DFT results

Crystal  Method  Remark  Thermodynamic energy threshold E_thr at 0 K [eV]
gas-phase dissociative ionization e⁻ + W(NtBu)(NMe2)2 → W(NtBu)(NMe2)⁺ + NMe2 + 2 e⁻  B2GP-PLYP-D3(BJ)//ωB97X-D3(BJ)  not checked against measurements; a ground state's spin is unsure  10.23